First-principles data

We ran LAK on a neutral vacant tellurium site (site 2 of 4) in a sheet of Sb6SeTe8 (vs. pure elements, 30 atoms/cell) (remark: doubtful: it includes the strain energy of another functional's geometry) and found that its defect formation enthalpy ΔHf is 0.69 eV.

We ran r2SCAN meta-GGA on triclinic BaCrSn2F8 (space group P-1) and found that its computed largest gap near EF is 1.949 eV and its computed HOMO-LUMO energy gap ΔEHL is 1.949 eV.